Calculated properties

W$_{2}$Ru$_{5}$Al (Amm2) by r2SCAN => density 13.22 g/cm³, mean distance to the nearest neighbour 2.644 Å, lattice constant a 4.384 Å, lattice constant b 5.583 Å, lattice constant c 9.235 Å, mean distance from the Al site to its 12 nearest neighbours 2.713 Å